Computed values

crystal & symmetry & system & method & remark & result & observed \\
\hline
In$_6$P$_2$AsSb$_3$ & Pmm2, #25 & neutral Sb vacancy (V$_\text{Sb}$) (site 3 of 3), 24-atom host supercell, chemical potentials taken from the elemental phases & DFT-r2SCAN & - & energy of formation 2.26 eV & - \\
Ga$_3$In$_3$P$_2$As$_4$ & P3m1, #156 & neutral Ga vacancy (V$_\text{Ga}$) (site 2 of 3), cell size N$_{atoms}$ = 48 & DFT-HSE06 & - & calculated E$_{gap}$ (HOMO-LUMO) 0.000 eV & - \\
CdNaSb & P4/nmm, #129 & Cu substitutional on Cd (Cu$_\text{Cd}$), sublattice concentration 1/8 & DFT-HSE06 & doubtful: it includes the strain energy of another functional's geometry & substitution energy 0.55 eV & - \\
Pt$_3$RhIr$_3$Fe$_2$ & Cm, #8 & - & MACE-MPA-0 (machine-learned potential) & not the ground state & cell volume per atom 14.4 Å3/atom & - \\
IrAs3 & Im-3 & Ni substituting for Ir, 1 in 8 & DFT-r2SCAN & - & substitution energy 1.67 eV & - \\
SnNiCuAg & Ama2, #40 & (010) surface plane, d$_{slab}$ = 13.4 Å & WC & - & calculated band gap 0.00 eV & - \\
W$_3$V$_2$CN$_4$ & P3m1, #156 & neutral N vacancy (Vac$_\text{N}$) (site 4 of 4), cell size N$_{atoms}$ = 40 & DFT-r2SCAN & - & electronic density of states near the Fermi level (within about 0.4 eV) 0.294 states/eV per atom & - \\
CdGeN$_2$ & I$\bar{4}$2d, #122 & (110) surface plane, d$_{slab}$ = 5.2 Å & DFT-PBEsol & - & CBM depth below vacuum 4.53 eV & - \\
Cs2NaVI6 & P-3m1 & neutral Ar interstitial, 30-atom cell & MS-PBEl & - & degree of spin polarisation around E$_F$ 85.78 %; net spin magnetic moment per cell 6 μB; maximum site-projected spin moment 2.031 μB & - \\
orthorhombic MgSiN$_2$ & - & - & r2SCAN+D3(BJ)-ATM & - & calculated largest energy gap near the Fermi level 4.829 eV; calculated E$_{gap}$ (HOMO-LUMO) 4.829 eV & band gap = 5.6 eV (X-ray emission and absorption) \\
AlIn$_5$N$_5$As & P3m1, #156 & Si substitutional on Al (Si$_\text{Al}$), sublattice concentration 1/4 & DFT-HSE06 & - & calculated E$_{gap}$ (HOMO-LUMO) 0.000 eV & - \\
PdNi2InSb & P3m1 & neutral In vacancy, 30-atom cell & DFT-PBEsol & - & electronic density of states near the Fermi level (within about 0.4 eV) 0.592 states/eV per atom & - \\
B11 TiAu & P4/nmm & Sc substituting for Au, 1 in 16 & DFT (LDA) & doubtful: it includes the strain energy of another functional's geometry & substitution energy 1.01 eV & - \\
Co2PtNi2 & R-3m & - & PET-OMat-S (machine-learned potential) & without LO-TO splitting & highest Γ-point phonon frequency 283 1/cm & - \\
Nb5Se4 & I4/m & Pt substituting for Nb (7-fold site), 1 in 15 & PET-OMat-S (machine-learned potential) & - & substitution energy 1.22 eV & - \\
RaCd2P2 & P-3m1 & (11-20) surface, 4.4 Å film & N12-SX & - & CBM depth below vacuum 2.31 eV & - \\
SrBa$_2$O$_3$ & Immm, #71 & - & DFT-PBEsol & - & cell volume per atom 19.4 Å3/atom & - \\
AuRh$_3$Y$_2$ & R$\bar{3}$m, #166 & - & DFT-r2SCAN & - & electronic density of states near the Fermi level (within about 0.4 eV) 0.740 states/eV per atom & - \\
AlGa$_4$P$_3$Sb$_2$ & Cm, #8 & (010) surface plane, d$_{slab}$ = 8.1 Å & DFT-r2SCAN & - & calculated band gap 1.25 eV & - \\
In$_2$PdHf$_6$ & P$\bar{6}$2m, #189 & neutral In-on-Hf antisite defect (In$_\text{Hf}$) (13-fold site), 27-atom host supercell, chemical potentials taken from the elemental phases & DFT (LDA) & doubtful: it includes the strain energy of another functional's geometry & energy of formation 0.16 eV & - \\
TaVO5 & Pnma & Br substituting for O (site 1 of 4), 1 in 20 & DFT-HSE06 & - & calculated E$_{gap}$ (HOMO-LUMO) 1.569 eV; net spin magnetic moment per cell 1 μB; maximum site-projected spin moment 0.883 μB & - \\
SnPd$_6$La$_2$ & P$\bar{3}$m1, #164 & (10$\bar{1}$1) surface plane, d$_{slab}$ = 7.7 Å & TM & - & vacuum work function 2.93 eV & - \\
GaCoV$_2$ & P4/mmm, #123 & - & DFT-r2SCAN & - & electronic density of states near the Fermi level (within about 0.4 eV) 1.040 states/eV per atom & - \\
BiMgS$_2$Br & C2/m, #12 & (100) surface plane, d$_{slab}$ = 6.3 Å & DFT-r2SCAN & - & surface energy γ 0.42 J m⁻² & - \\
Co2Pt2Cu3 & C2/m & (100) surface, 10.2 Å film & PBEsol+DMFT & - & maximum PM-phase persistent d-shell moment 1.749 μB; largest instantaneous d-shell magnetic moment 1.913 μB & - \\
ZrSnS4 & Pmn21 & sheet, 2 layers & DFT-HSE06 & - & calculated direct gap E$_g$,dir 1.733 eV; harmonic average of the effective mass of holes over crystal directions 0.360 m₀ & - \\
RuTaBa$_2$O$_6$ & P4/mmm, #123 & - & DFT-HSE06 & - & electronic density of states near the Fermi level (within about 0.4 eV) 0.055 states/eV per atom; degree of spin polarisation around E$_F$ -99.94 %; maximum site-projected spin moment 0.663 μB & - \\
SnTa$_8$ & I4/mmm, #139 & (100) surface plane, d$_{slab}$ = 9.8 Å & DFT-HSE06 & - & calculated band gap 0.00 eV & - \\
RhSr$_2$BaO$_5$ & Immm, #71 & (100) surface plane, d$_{slab}$ = 5.7 Å & DFT-HSE06 & - & maximum site-projected spin moment 1.445 μB & - \\
niggliite (SnPt) & - & Bi substitutional on Sn (Bi$_\text{Sn}$), sublattice concentration 1/16 & LAK & - & electronic density of states near the Fermi level (within about 0.4 eV) 0.355 states/eV per atom & - \\
AlCu$_2$Co$_2$ & R$\bar{3}$m, #166 & Si substitutional on Al (Si$_\text{Al}$), sublattice concentration 1/7 & DFT-PBEsol & - & electronic density of states near the Fermi level (within about 0.4 eV) 0.913 states/eV per atom & - \\
Ge$_2$PtSe$_2$Te$_2$ & C2/m, #12 & nanosheet, layer count 3 & r2SCAN+rVV10 & - & E$_{vac}$ − E$_{VBM}$ 5.40 eV & - \\